PET-OMat-S (machine-learned potential) gives B8P6SbAs (space group Amm2) a formation energy of -0.2 eV/atom.
PET-MAD-S 1.6 (machine-learned potential) gives In4SbTe3 (space group I4/mmm) a formation energy of -0.3 eV/atom.